| formula | symmetry | system | theory | remark | result |
|---|---|---|---|---|---|
| orthorhombic K<sub>2</sub>Mg<sub>3</sub>GeP<sub>4</sub> | No. 21 | - | r2SCAN | - | formation energy from the elements -0.63 eV per atom |
| monoclinic ScNbO<sub>4</sub> (scandium niobate) | No. 12 | - | r²SCAN+D3(BJ)-ATM | without LO-TO splitting | ω<sub>max</sub>(Γ) 869 cm-1 |
| IrGa2 | P-62m | - | PBEsol | - | density of states within about 0.2 eV of the Fermi energy 0.325 states/eV per atom |
| rhombohedral KInC<sub>2</sub>O<sub>6</sub> | No. 148 | - | HSE12s | - | calculated minimum direct band gap 6.491 eV |
| monoclinic Sn<sub>2</sub>Si<sub>3</sub>C<sub>3</sub> | No. 6 | +0.5% biaxial strain in the (100) plane | PET-MAD-S 1.6 (machine-learned potential) | - | E(ε) − E(0) 0.381 meV atom⁻¹; average in-plane stress (tensile positive) 0.615 GPa |
| rhombohedral Sr<sub>2</sub>PdZn | No. 160 | - | PBEsol | - | atomic volume 32.1 Å³ per atom |
| Pd6FeCoAg4 | I4/mmm | - | HSE06 | not the ground state | calculated E<sub>gap</sub> 0.00 eV |
| monoclinic Ba<sub>2</sub>CN<sub>2</sub>BrCl | No. 8 | - | HSE06 | doubtful | hole eff. mass (directional harmonic avg.) 6.955 m_0 |
| La2MnCoSi6 | Amm2 | - | PBEsol | doubtful: it relaxed to a cell whose proportions differ from the given one's by over 8% | density of states within about 0.4 eV of the Fermi energy 0.465 states/eV per atom; modulus of rigidity (Hill average) 72.70 GPa; VRH-averaged elastic modulus E 181.7 GPa; frequency of the highest optical mode at Γ in the computed cell 401.5 cm-1; excess enthalpy over a mechanical mixture of I4mm LaMnSi<sub>3</sub> and I4mm LaCoSi<sub>3</sub> -6.584 meV atom⁻¹; ν<sub>VRH</sub> 0.250 |
| monoclinic SnGe<sub>3</sub>Se<sub>3</sub>Te | No. 6 | - | LDA | - | hole eff. mass (directional harmonic avg.) 0.358 m_0 |
| trigonal Ga<sub>3</sub>Al<sub>3</sub>Te<sub>2</sub>SeS<sub>3</sub> | No. 157 | - | mTASK | doubtful | hole eff. mass (directional harmonic avg.) 0.311 m_0 |
| KHI2 | I4/mcm | - | r²SCAN+D3(BJ) | - | hole eff. mass (directional harmonic avg.) 0.766 m_0 |
| rhombohedral SrCdAsI | No. 166 | -1% biaxial strain in the (0001) plane | PET-OMat-S+D3(BJ) (machine-learned potential) | - | E(ε) − E(0) 1.357 meV atom⁻¹; average in-plane stress (tensile positive) -0.694 GPa |
| tetragonal Si<sub>3</sub>C | No. 115 | +1.6% biaxial strain in the (001) plane, other dimensions held | HSE06 | - | calculated E<sub>gap</sub> 0.00 eV |
| SrLa2 | I4/mmm | - | HSE06 | doubtful: it includes the strain energy of another functional's geometry | formation energy from the elements 0.11 eV per atom |
| rock salt barium telluride | No. 225 | at 0.5 GPa | PET-OMAD-S+D3(BJ) (machine-learned potential) | - | directionally averaged lattice thermal conductivity κ<sub>L</sub> at 300 K 9.955 W/(m·K); orientation-averaged phonon thermal conductivity at 300 K for isotopically pure material 10.16 W/(m·K) |
| rhombohedral ordered Sr<sub>0.5</sub>Ca<sub>0.5</sub>S | No. 166 | - | PBEsol on HSE06 bands + SOC | - | directionally averaged electron mobility at 300 K 61.15 cm² V⁻¹ s⁻¹; μ<sub>n</sub> (⊥ c, T = 300 K) 60.95 cm² V⁻¹ s⁻¹; μ<sub>n</sub> (∥ c, T = 300 K) 61.55 cm² V⁻¹ s⁻¹; mean mobility of electrons parallel to the strained plane at T = 300 K 61.25 cm² V⁻¹ s⁻¹; electron drift mobility at 300 K, perpendicular to the strain plane 60.95 cm² V⁻¹ s⁻¹ |
| YCuOS | P4/nmm | at 5 GPa | HSE06+BSE | - | n at 589 nm including e–h interaction 2.716 |
| orthorhombic Ag<sub>5</sub>Ge | No. 38 | - | HSE12 | - | calculated E<sub>gap</sub> 0.00 eV |
| Cu3AsSe4 | P-43m | at 1 GPa | HSE06 | - | atomic volume 21.3 Å³ per atom |
| tetragonal In<sub>2</sub>GaP<sub>2</sub>Sb | No. 119 | at 1 GPa | r2SCAN | - | unit cell dimension a 4.190 Å; c-axis length 17.89 Å; density 5.107 g/cm^3; average distance from each atom to its closest neighbor 2.525 Å; shortest Sb–X distance (X in the first shell) 2.747 Å; maximum distance from Sb to its first-shell neighbors 2.747 Å |
| α-MgCl2 | R-3m | +5.4% shear strain between [1-100] and [11-20] | SevenNet-l3i5+D3(BJ) (machine-learned potential) | - | minimum optical phonon frequency ω<sub>min</sub> at the Γ point (imaginary modes negative) 148.8 cm-1 |
| orthorhombic Hf<sub>2</sub>PtPd | No. 65 | - | PBEsol | doubtful: it relaxed to a cell whose proportions differ from the given one's by over 8% | density of states within about 0.2 eV of the Fermi energy 0.881 states/eV per atom; average Fermi velocity 5.346 10⁵ m/s; modulus of rigidity (Hill average) 29.29 GPa; VRH-averaged elastic modulus E 83.45 GPa; ν<sub>VRH</sub> 0.425; longitudinal wave velocity of the polycrystalline aggregate 3.805 km s⁻¹ |
| Ti3Co2Cu | P4/mmm | -1.5% biaxial strain in the (001) plane | PBEsol | - | magnetic moment per atom 0.21 Bohr magnetons per atom |
| V2MoO8 | Cmm2 | -2% uniaxial strain along [001] | CHGNet 0.3.0 (machine-learned potential) | - | E(ε) − E(0) 0.987 meV atom⁻¹; uniaxial stress (+ tensile, − compressive) -1.175 GPa |
| monoclinic BaSn<sub>2</sub>O<sub>3</sub> | No. 15 | - | PBEsol | - | minimum optical phonon frequency ω<sub>min</sub> at the Γ point (imaginary modes negative) 40.76 cm-1; average high-frequency dielectric constant 6.203; long-wavelength refractive index n<sub>∞</sub> averaged over polarisation directions 2.491 |
| trigonal MoTaCN | No. 157 | - | r2SCAN | doubtful | ρ<sub>ab</sub> (phonon-limited, 300 K) 44.29 μΩ cm; phonon-limited electrical resistivity ρ<sub>c</sub> at 300 K 65.38 μΩ cm; electron-phonon coupling strength λ 0.224; conduction-electron mean free path at 300 K 9.092 nm |
| tetragonal GdVO<sub>4</sub> (gadolinium vanadate) | No. 125 | - | PBEsol | - | formation energy from the elements -2.99 eV per atom |
| rhombohedral GeSi<sub>8</sub>C | No. 160 | - | HSE06 | - | Θ<sub>D</sub> (elastic) 615.0 K |
| rhombohedral Pb<sub>3</sub>GeO<sub>8</sub> | No. 148 | - | r2SCAN | - | density 9.723 g/cm^3; average distance from each atom to its closest neighbor 2.005 Å; unit cell dimension a 7.263 Å; c-axis length 9.221 Å; average distance from Pb to its 6 nearest neighbors 2.196 Å; average distance from Ge to its 6 nearest neighbors 1.929 Å |
| tetragonal ordered W<sub>1.5</sub>Mo<sub>1.5</sub>Rh | No. 115 | - | r2SCAN | - | calculated E<sub>gap</sub> 0.00 eV |
| cubic HfCuZn<sub>2</sub> | No. 216 | - | optB86b-vdW | - | atomic volume 15.0 Å³ per atom |